Computed values

At the r²SCAN level, Ag substituting for Ni (site 2 of 2) in hexagonal SnZnNi6 in No. 187 (1 in every 18 substituted) (remark: doubtful) shows a spin polarisation of the electronic states near the Fermi level of -36.12 % and a M_tot per cell of 3.644 Bohr magnetons.